DFT results

C2H5 adsorbate on Ir(111) precovered with ethylcyclopentadienyl at an areal density of 1.9 nm⁻², cell cross-section 1.61 nm^2 by rev-vdW-DF2 (remark: this method missed its lab check on clean surfaces) → formation energy (against CH4(g) and H2(g)) 0.80 eV
isolated Co adatom on Mo(110) with 25% Cr in the top layer by transition-state theory on RPBE with PBEsol's prefactor (remark: not checked against measurements; functionals disagree on its spin; the added element's arrangement is assumed) → rate per path of hopping in the easiest direction (25 °C) 480 s⁻¹, rate per path of hopping in the easiest direction (100 °C) 42000 s⁻¹, rate per path of hopping in the easiest direction (250 °C) 7e+06 s⁻¹, rate per path of hopping in the easiest direction (400 °C) 1.2e+08 s⁻¹
aqueous conversion of [Sn(C2H7NO)(OH)(H2O)]⁺ (distorted seesaw, singlet, ligand bound by 1 alcohol OH and 1 amine N, protonated at coordinated alcohol O) to [Sn(C2H6NO)(H2O)2]⁺ (seesaw, singlet, ligand bound by 1 alcohol O and 1 amine N), balanced by liquid water; ligand, in any protonation state: ethanolamine by LC-ωPBE-D3(BJ)/SMD//B3LYP-D4 with no outer waters (remark: not checked against measurements) → standard Gibbs energy change at 25 °C 4.1 kJ/mol
m-hafnium(IV) oxide, Lu substitutional on Hf (LuHf), spin-1/2 center with charge 0 and roughly C1 symmetry by HSE06 (remark: a lower, rearranged state exists) → net spin on all the Hf atoms -0.03 electrons, net spin on all the Lu atoms 0.00 electrons, net spin on all the O atoms 1.04 electrons
Ge(100)-(2×1), with one OH and one H on each dimer, and every OH on the same side of the row, band of the C-C stretch of CH3 bonded to C (mixed with the N-C stretch of CH3 bonded to N; the highest in wavenumber of 3 such; one mode per cell) at the reacting site after the step O-H* + Hf(NEtMe)4 → O-Hf(NEtMe)3* + HNEtMe, 1.3 nm² cell by rev-vdW-DF2 (remark: the product may have lower forms) → mean length of the stretching bonds 1.521 Å
a shorted capacitor of polar (Pca21) HfO2 (001) between Mo(110) electrodes, 8 cation planes thick, bcc Mo strained to fit the film, abrupt single-domain model, polarization counted from cubic fluorite, with 1/2 H added for each outermost cation at its top interface, polarized away from the top interface, at the interface that the polarization points toward by r2SCAN+rVV10 (remark: not checked against measurements) → areal density of contacts from the film's O to the electrode's Mo 8.9 per nm², shortest length of contacts from the film's O to the electrode's Mo 2.06 Å, mean length of contacts from the film's O to the electrode's Mo 2.14 Å, areal density of contacts from the film's Hf to the electrode's Mo 28.0 per nm², shortest length of contacts from the film's Hf to the electrode's Mo 2.81 Å, mean length of contacts from the film's Hf to the electrode's Mo 3.22 Å
layered hexagonal (held flat) AlN with Y on 8.33% of the cation sites, with the dopants filling adjacent basal planes in turn, stress-free, Al44Y4N48 cell by r2SCAN+rVV10 (remark: not checked against measurements) → lattice constant a 3.359 Å, lattice constant c 4.227 Å
additional N atom in a-W2C, in one cell, at the highest saddle of the easiest endless path, with nearby atoms W 2.04, W 2.05, W 2.07, W 2.32, W 2.37, W 2.56 Å away, without zero-point energy by r2SCAN (remark: not checked against measurements; for H in metallic glasses such barriers are mostly above the measured ones; a learned potential made the glass) → activation energy of permeation (per atom, from N2 gas) 1.65 eV
the reaction Mo(CH3C(CH2)(CH3)N)((CH3)3CN)(N(CH3)2)2* → Mo((CH3)3CN)(N(CH3)2)2* + CH3C(CH2)(CH3)N* on Mo/Si-terminated tetragonal MoSi2(110) by r2SCAN+rVV10//rev-vdW-DF2 (remark: this method puts whole depositions too far uphill) → reaction energy (each species adsorbed separately) -1.42 eV
ordered Mg0.5Zn0.5Se (space group No. 115), Be substitutional on Zn (BeZn), alloy with an ordered atomic arrangement by HSE06 → only stable charge 0.00 e
α-cristobalite SiO2 (101) with silanol number α_OH = 4.9 nm⁻² (single silanols), C atom (in C8H11O2Si; bonded to 3 H and O; one of 2 alike) of the adsorbed product of the step O-H* + SiPh(OMe)3 → O-SiPh(OMe)2* + MeOH, adsorbate coverage of 0.61 per nm² by r2SCAN ΔSCF on r2SCAN+rVV10 geometries (remark: not checked against measurements; the product may have lower forms) → core-level C 1s binding-energy shift (relative to C bonded to 3 H and O in gaseous SiPh(OMe)3) 0.06 eV
3C-SiC (space group F-43m), Mn on Si's site, 3C polytype, charge -1, spin 2, about Cs symmetry, nucleus: C with 3 Si at 1.82 to 1.86 Å and 1 Mn at 2.01 Å, 2.01 Å from the atom with the most spin, mean of 2 alike by HSE06 → isotropic ¹³C hyperfine coupling a -9.98 MHz, axial ¹³C hyperfine coupling b (A∥ = a + 2b) -1.38 MHz, net spin on the atom (in its Voronoi cell) -0.029 electrons, net s spin on the atom (in its PAW sphere) -0.007 electrons, net p spin on the atom (in its PAW sphere) -0.040 electrons